Simulation summary

r²SCAN+rVV10 gives one N2 molecule on free-standing monolayer 1H-MoS2 with a vacancy of one Mo and all its six S neighbours (remark: r2SCAN+rVV10 missed its lab check on the few such cases measured; the empty opening is metastable; one such state, which may not be the lowest) an energy relative to the free gas (chemisorbed) of -2.04 eV.
LDA predicts that an α-In2Se3-type AlInTe3 monolayer ordered Te-Al-Te-In-Te upward (polar form: fourfold metal down, structure: reversed, fourfold metal up, lattice of the polar form) (remark: not checked against measurements) has a valence band maximum relative to the vacuum above of -4.827 eV and a conduction band minimum relative to the vacuum above of -3.897 eV.